DFT results

compound  symmetry  case  functional  remark  result
NbTe3  Cmcm  sheet, 1 layer  PBEsol+DMFT  -  maximum dynamically screened moment of a d shell in the paramagnetic state 0.073 Bohr magnetons; largest instantaneous d-shell moment m_inst 1.734 Bohr magnetons; quasiparticle mass enhancement 1.054
Ba3Mg2Al7  No. 12  cadmium incorporated on the magnesium sublattice, 1 out of 6  DFT-r2SCAN  -  electronic DOS in a window of about ±0.4 eV centered on the Fermi energy 0.406 states/eV per atom
(001)-oriented InSnSe3 surface  No. 2  21.6 Å thin film  DFT-HSE06  -  calculated E_g 0.0 eV
(110)-oriented Hf5Co4Zn surface  No. 123  4.4 Å thin film  DFT-HSE06  -  electronic DOS in a window of about ±0.2 eV centered on the Fermi energy 0.358 states/eV per atom; electron spin polarization in an energy window around E_F 24.61 %; highest spin magnetic moment among all atomic sites 1.430 Bohr magnetons
Cs2PbSbH  P21/m  -  DFT-r2SCAN  -  cell volume per atom 40 Å³/atom
La2CoPdC  P4/mmm  -  PET-OMat-S (machine-learned potential)  -  bulk modulus B 92 GPa
MnFeAl  I4mm  (110) surface, 9.4 Å film  DFT-PBEsol  doubtful  net magnetization 0.3 μB/atom
In4Sn5  No. 12  -  PET-MAD-S 1.6 (machine-learned potential)  doubtful: it relaxed to a cell whose proportions differ from the given one's by over 8%; without LO-TO splitting  highest optical phonon frequency at Γ 112 cm-1
SnAs  -  film, in (110) orientation,, thickness: approx. 12 Å  DFT-r2SCAN  -  work function 4.6 eV
TiVMo2N4  No. 156  tin incorporated on the vanadium sublattice, 1 out of 4  DFT (LDA)  doubtful: it includes the strain energy of another functional's geometry  energy of substitution 5.7 eV
(11-20)-oriented InGaAl3Sb5 surface  No. 160  4.4 Å thin film  DFT-r2SCAN  -  electron affinity 3.6 eV
LiAg2PSe4  No. 121  -  M06-SX  -  onset energy of strong light absorption (abs. coeff. 10/μm) 2.768 eV; reflectivity at 589 nm 22.56 %; n at 589 nm 2.809; extinction coefficient at 589 nm 0.031; n at 193 nm 2.268; extinction coefficient at 193 nm 1.217
K2NaPb2Cl8  P-1  -  PET-MAD-S 1.6 (machine-learned potential)  -  bulk modulus B 9 GPa
(100)-oriented BeZnSn2As4 surface  No. 82  5.7 Å thin film  DFT-PBEsol  -  surface formation energy 0.8 J/m²
Hf4ZrC4N  No. 160  tin incorporated on the zirconium sublattice, 1 out of 4  DFT-r2SCAN  -  lattice parameter a 3.280 angstrom; c 40.16 angstrom; average distance from the dopant site to its 6 nearest neighbors 2.338 angstrom; ΔV_atom/V_atom 0.259 %
YbNi2Si2  Fmmm  -  DFT-HSE06  -  electronic DOS in a window of about ±0.4 eV centered on the Fermi energy 0.522 states/eV per atom
Cs2YbCl4  No. 139  neutral cesium monovacancy, 35-site supercell  DFT-PBEsol  -  total spin magnetic moment of the cell 1 Bohr magnetons; highest spin magnetic moment among all atomic sites 0.203 Bohr magnetons
Heusler FeCo2Ge  -  -  PBEsol+DMFT  -  maximum dynamically screened moment of a d shell in the paramagnetic state 2.539 Bohr magnetons; largest instantaneous d-shell moment m_inst 2.736 Bohr magnetons
AuCu5Zn2  No. 55  neutral copper monovacancy (site 2 of 3), relative to the pure elements, supercell of 32 atoms  rMS-RPBEl  doubtful: it includes the strain energy of another functional's geometry  defect formation energy 0.9 eV
ScBi2SbSe6  No. 8  nanosheet, 1-layer slab  r²SCAN+D3(BJ)  -  reciprocal of the direction-averaged inverse hole effective mass 0.716 m_0
Nb3WVC5  R3m  neutral Nb-on-V antisite, 40-atom cell, from the pure elements  r²SCAN-L  doubtful: it includes the strain energy of another functional's geometry  defect formation energy -0.4 eV
Co2PdNiGe8  C2  -  DFT-r2SCAN  -  mean nearest-neighbour (NN) distance of cobalt for a coordination number of 9 2.483 angstrom; mean nearest-neighbour (NN) distance of palladium for a coordination number of 9 2.592 angstrom
IrGe2  No. 225  antimony incorporated on the germanium sublattice, 1 out of 16  r²SCAN+SOC  -  energy of substitution 0.2 eV
Mn5Si3-type Nb5Si3  -  lithium incorporated on the silicon sublattice, 1 out of 12  DFT-r2SCAN  -  electronic DOS in a window of about ±0.4 eV centered on the Fermi energy 0.608 states/eV per atom
UNi4Zn  No. 216  hafnium incorporated on the uranium sublattice, 1 out of 4  DFT-PBEsol  -  energy of substitution -1.2 eV
(0001)-oriented Mg8Ag6Sn surface  No. 148  11.2 Å thin film  DFT-PBEsol  -  work function 3.4 eV
Co4InO8  No. 216  -  DFT-PBEsol  -  formation energy per atom -1.1 eV/atom
Sr2Sn2Bi  -  (110) film, about 9 Å thick (on the ordered crystal's own axes), with In for the outermost Sn  DFT-HSE06  -  work function 3.1 eV
(10-10)-oriented Rb2PuCl6 surface  No. 164  12.5 Å thin film  DFT-HSE06  -  valence band maximum below the vacuum level 7.1 eV
Fe3Ge  Fm-3m  Mo substituting for Fe (next to 4 Fe and 4 Ge), 1 in 24  r²SCAN+rVV10  doubtful: it includes the strain energy of another functional's geometry  energy of substitution 0.4 eV
(010)-oriented CuGe2As3 surface  No. 9  11.9 Å thin film  PBEsol+D3(BJ)  -  calculated E_g 0.0 eV
ZrTi4NbN6  P3m1  neutral Ti vacancy (site 3 of 4), 48-atom cell  DFT-r2SCAN  doubtful: the cells may differ in a second way, such as a distortion that only some of them made, so their differences needn't come from the stated change  largest atomic shift in the host crystal 0.125 angstrom